Task: estimate the EAM (force field) result for the (100) surface of MoSi2-type Zr2Pd (I4/mmm) (5.0 Å film) (remark: doubtful: the cell's symmetry or starting geometry may have kept it from a lower structure).
Answer: surface energy σ 1.67 J/m²

Task: estimate the MS2 result for the Cu_i[0] defect in table salt (NaCl) (32-site supercell, μ_Na at the Na-rich limit) (remark: doubtful: it includes the strain energy of another functional's geometry).
Answer: formation energy E_f 4.45 eV

Task: estimate the DFT (PBEsol) result for ordered Bi2S1.5Te1.5(010) (Cm) (film thickness 4.2 Å).
Answer: electron affinity 3.51 eV

Q: What does DFT-LDA give for Sn3Pt2 (P63/mmc)?
A: The density of electronic states g(E) within roughly 0.2 eV on either side of the Fermi level is 0.331 states/eV per atom.

Q: What does PET-OMat-S (machine-learned potential) give for a (11-20) slab of dichromium tritelluride (Cr2Te3) (R-3) (film thickness 6.8 Å)?
A: The surface energy σ is 0.47 J/m².

Task: estimate the r2SCAN+rVV10 result for rock salt scandium mononitride.
Answer: polycrystalline shear modulus in the Voigt-Reuss-Hill approximation 170.6 GPa, Hill Young's modulus EH 404.8 GPa, elastic constant C11 428.3 GPa, elastic constant C12 108.7 GPa, elastic constant C44 178.1 GPa and ν (Hill average) 0.186

Q: What does HSE06@PBE give for the (100) surface of Al3P2As (Pmn21) (3.9 Å film)?
A: The electron affinity is 3.42 eV.

Task: estimate the r2SCAN meta-GGA result for GaAlV2O6 (R3) (remark: doubtful).
Answer: density of electronic states g(E) within roughly 0.4 eV on either side of the Fermi level 0.200 states/eV per atom and spin polarization near EF 100 %